First-principles data

rev-vdW-DF2 predicts that the reaction SiClI2* → SiI2* + Cl* on Si-terminated IrSi(011) (axes b < a < c) (remark: the saddle has no imaginary mode on a rigid slab) has a Cl-Si distance in the transition state (breaking bond) of 2.36 Å, a net Bader charge on the adsorbate in the transition state of 0.10 e and a zero-point correction to the forward barrier of -0.02 eV. PBEsol on rescaled r2SCAN geometries (VASP) predicts that the C-on-Ge substitutional defect at the (0001)-plane I3 (T2) SF in Ge (P6$_3$/mmc) (charge 0, relative to its site in the bulk) (remark: not checked against measurements) has a site energy (1.2 Å from the fault's middle, in hexagonal stacking) of 0.008 eV, a site energy (2.1 Å from the fault's middle, in cubic stacking) of -0.028 eV and a site energy (4.5 Å from the fault's middle, in cubic stacking) of -0.033 eV. HSE predicts that a Ga-site vacancy in indium gallium zinc oxide InGaZnO$_4$ (P2/m) (Ga and Zn ordered in rows, charge -2, spin 1/2, about Cs symmetry, nucleus: Ga with 5 O at 1.82 to 2.18 Å, 3.92 Å from the atom with the most spin, mean of 2 alike) (remark: this charge is never the stable one; a lower, rearranged state exists; the state is in doubt) has a quadrupole coupling eQVzz/h of ⁶⁹Ga of -15.9 MHz, a field-gradient asymmetry η of 0.74, a net spin on the atom (in its Voronoi cell) of 0.000 electrons and a net d spin on the atom (in its PAW sphere) of 0.001 electrons. transition-state theory on rev-vdW-DF2//r2SCAN+rVV10 (no better than guessing on published processes) predicts that the initial uptake of tricarbonyl(trimethylenemethane)ruthenium after the inhibitor acetic acid (100 Pa; a full layer wherever it stays) on Ru(0001) (clean) vs. a-HfO$_2$ (6.7 OH nm⁻²) (precursor at 10 Pa) (remark: this method missed its lab check on sticking probabilities; first steps on ideal surfaces, not a film's selectivity; one patch of a glass that a learned potential made; this approach missed its lab check on selectivity; uptake on HfO2 may be too high; uptake on Ru(0001) is rough) has a log10 of the uptake rate on Ru(0001) over that on HfO2 (150 °C) of -8.4, a log10 of the uptake rate on Ru(0001) over that on HfO2 (250 °C) of -6.9 and a log10 of the uptake rate on Ru(0001) over that on HfO2 (350 °C) of -5.9.